DFT results

Calculations on the DyFeO3 orthoferrite(001) surface (2 O termination above O) with r2SCAN+U yield an outer atoms move out from slab middle (O) of -0.20 Å. With r2SCAN with HSE06 band edges, we obtain for nitrogen at the oxygen position (NO) in Ruddlesden-Popper strontium orthostannate (I4/mmm) (4c (0, 0.5, 0)) (remark: further charges may be stable) an emission width at 300 K (electron capture at charge 0) of 0.67 eV. With r2SCAN meta-GGA, we obtain for the (001) facet of scandium selenide (ScSe2) (C2/m) (Se termination above ScSe, from the bulk band edges) an electron affinity of 4.7 eV. Calculations on Y6C2N (C2/m) with r2SCAN+rVV10 yield a calculated layer band gap of 0.00 eV. Calculations on the (001) facet of barium carbide (BaC8) (Fddd) (a half layer of Ba termination above 8 C) with r2SCAN meta-GGA yield a surface energy of 0.5 J/m2. Calculations on the (0001) facet of breithauptite (nickel antimonide) (Ni termination above Sb) with r2SCAN meta-GGA yield a work function of 4.4 eV. Calculations on interstitial Li in K3P6N11 (P4132) (in equilibrium with the phases into which the crystal would decompose) with r2SCAN with HSE06 band edges (remark: further charges may be stable) yield a formation energy with Fermi level in mid gap of 1.71 eV. Calculations on antisite aluminum on the magnesium sublattice (AlMg) in CaTi2O4-type magnesium aluminate with HSE06 hybrid DFT yield a transition level above valence band (+1/-1) of 6.12 eV and a transition level below conduction band (+1/-1) of 1.00 eV. With r2SCAN+rVV10, we obtain for the K6Si2OS6(010) surface (P21/c) (K termination above S and K) an outer atoms move out from slab middle (K) of -0.07 Å. Calculations on Se on B's site in AgBSe2 (I-42d) with r2SCAN with HSE06 band edges (remark: further charges may be stable) yield an emission width at 300 K (hole capture at charge -2) of 0.34 eV. Calculations on the Na(CH4ON2)Cl·H2O(001) surface (C2) (H2Cl termination above N, from the bulk band edges) with HSE06 hybrid DFT yield an ionization energy of 7.5 eV. With DD-RSH-CAM, we obtain for Cu on Ti's site in rhombohedral BaTiO3 (R3m) (remark: further charges may be stable) a zero phonon line (electron capture at charge -1) of 4.35 eV, a relaxation energy (electron capture at charge -1) of 1.18 eV, a mean phonon energy (electron capture at charge -1) of 77 meV, a lower bound on the Huang Rhys factor (electron capture at charge -1) of 15.3, a classical barrier to nonradiative capture (electron capture at charge -1) of 2.12 eV and an emission peak if radiative (electron capture at charge -1) of 3.16 eV. With r2SCAN with HSE06 band edges, we obtain for copper at the zinc position (CuZn) in wurtz-kesterite Li2ZnSnSe4 a unpaired electrons (charge 0) of 1 and a unpaired electrons (charge -1) of 0.00. Calculations on Ca on Co's site in CaCo2O4 (Pnma) (site 4c at 0.06 0.25 0.39) with r2SCAN with HSE06 band edges (remark: further charges may be stable) yield a unpaired electrons (charge 0) of 1 and a unpaired electrons (charge -1) of 0.00. With r2SCAN meta-GGA, we obtain for a random alloy of Mg0.107Cd0.893SiAs2 (I-42d) a volume of 24 Å³/atom. With r2SCAN meta-GGA, we obtain for a random alloy of Cu1.5Ag0.5CdSiS4 (Pmn21) a volume of 20 Å³/atom.